| compound | space group | theory | ΔHf [eV per atom] | lab value |
|---|---|---|---|---|
| δ′-NbN | P63/mmc | HSE06 | -1.27 | NbN (phase not stated): formation enthalpy -235.9 kJ/mol (298 K) |